At the r2SCAN level, Cu1 Lu1 S4 Y2 [P4/mmm, tetragonal] shows a theoretical E_gap of 0.00 eV.
At the HSE06 level, Ag1 O4 S1 [C2/c, monoclinic] shows a theoretical E_gap of 2.19 eV.
At the r2SCAN level, Bi1 Na1 O3 [Pnma, orthorhombic] shows a theoretical E_gap of 0.87 eV. Measurements on Bi1 Na1 O3 (R-3) find a band gap of 2.6 eV.
According to r2SCAN, Ge2 Pt2 Th1 [I4/mmm, tetragonal] has a theoretical E_gap of 0.00 eV.